DFT results

amorphous InGaZnO4 (cooled at 270 K/ps), In atom (bonded to 5 O; 3.24 Å from the defect) at an O vacancy holding one H (charge +1; as H on metal; the missing O was bonded to 1 In and 2 Ga; nearest metals Ga at 1.8 Å, Ga at 2.0 Å, In at 2.5 Å, In at 3.2 Å and Zn at 3.2 Å)
functional: r2SCAN
remark: such values missed their lab check, which had only other elements; a learned potential made the glass; includes a lasting rearrangement of the glass
indium-115 quadrupolar coupling C_Q: 309 MHz
asymmetry ηQ of the quadrupole coupling tensor: 0.35